DFT results

| Formula | Symmetry | Case | Method | ⟨v_F⟩ [×10⁵ m/s] |
|---|---|---|---|---|
| C15 ScAl₂ | #227 | at the r2SCAN equilibrium geometry | r²SCAN | 4.92 |
| Sc3As2 | Pnma | r2SCAN structure, axes b < a < c | r²SCAN | 2.17 |
| Sn₂Nb | #70 | crystal structure from r²SCAN, cell edges a, b, c in order of increasing length | LAK | 4.54 |
| Cu₂LiSi | #225 | at the r2SCAN equilibrium geometry | PBEsol | 10.9 |